{"compound": "aminated m-HfO2(001) with 3.8 bridging NH2/nm² and 3.8 bridging OH/nm²", "system": "reaction aniline → NHPh* + H* (by N-H scission), simulation cell cross-section 1.06 nm²", "method": "r²SCAN+rVV10", "remark": "the slab has a lower form", "Bader net atomic charge of the reacting Hf at the saddle point [e]": 2.67, "Bader net atomic charge of the reacting H at the saddle point [e]": 0.49}
{"compound": "the gas-phase dissociative ionization e⁻ + C2F5COF → CF2CFO + CF3⁺ + 2 e⁻", "system": "parent molecule: pentafluoropropionyl fluoride", "method": "B2GP-PLYP-D3(BJ)//ωB97X-D3(BJ)", "remark": "this method's mean absolute error is over its lab check's limit", "Eth (thermochemical, 0 K) [eV]": 12.58}